Calculations on an aluminum–aluminum defect pair (Al$_{\mathrm{B}}$–Al$_{\mathrm{B}}$) in hexagonal boron nitride (at the measured lattice, charge +1, spin 1/2, about C2 symmetry, nucleus: B with 3 N at 1.43 to 1.47 Å, 3.89 Å from the atom with the most spin, mean of 2 alike) with HSE06 yield a quadrupole coupling eQVzz/h of ¹¹B of 3.69 MHz, a field-gradient asymmetry η of 0.04, a net spin on the atom (in its Voronoi cell) of 0.005 electrons, a net s spin on the atom (in its PAW sphere) of 0.001 electrons and a net p spin on the atom (in its PAW sphere) of 0.003 electrons.